DFT results

* amorphous HfO2 with a surface fluorine density of 6.7 nm⁻², surface O atom (bonded to 3 Hf, and to B of the adsorbate; 2.7 Å below the adsorbate-free surface's top heavy atom) beside intact adsorbed BF3, coverage 0.84 × 10¹⁴ cm⁻²: r2SCAN ΔSCF on r2SCAN+rVV10 geometries (remark: its lab check passed, but had no case like this; one small patch, and a learned potential made the glass; the surface is metastable, as it has a lower form) O 1s binding energy (referenced to the vacuum level of the adsorbate-free surface, calibrated to one measured line) 537.23 eV, EB(O 1s) − EB(substrate O 1s) 1.60 eV, O 1s BE shift from the substrate line (initial-state part only) 0.84 eV, relaxation contribution to the O 1s chemical shift with respect to the substrate peak 0.76 eV
* MoH2Cp2 adsorbed on Si-terminated tetragonal MoSi2(112) precovered with 4.8 CH3 per nm², in-plane cell area 1.65 nm²: rev-vdW-DF2 adsorbate net charge from Bader charge analysis 0.07 e, change in work function due to adsorption -0.25 eV, highest adsorbate normal-mode frequency (harmonic approximation) 3170 cm^-1
* O interstitial in 10:1:1 (In:Ga:Zn) amorphous In-Ga-Zn oxide, at a site where it rests at charge 0 as a peroxide ion, with O bonded to Ga at 1.86 Å, In at 2.40 Å, and O bonded to Zn at 2.19 Å, In at 2.20 Å, In at 2.22 Å: HISS (remark: a learned potential made the glass; not checked against measurements, and a related check on crystals missed; a single hole may be bound too weakly; one site in one model; a lower form exists) trap depth Ec − Et (-1/-2) 1.13 eV, trap level Et − Ev (-1/-2) 2.03 eV
* defect complex of an oxygen vacancy and an added hydrogen atom near the a-ZrO2/a-Al2O3 heterointerface, 0.1 Å into the a-Al2O3 from interface 1: TASK (remark: one site in one model; a metastable level in HSE06; the passivant doesn't stay bonded at the defect; a nearby site is lower; a lower state of another sort isn't counted; includes a wider rearrangement of the stack; the same calculation in HSE06 missed its lab check) +3/+2 CTL referenced to the VBM of amorphous ZrO2 4.18 eV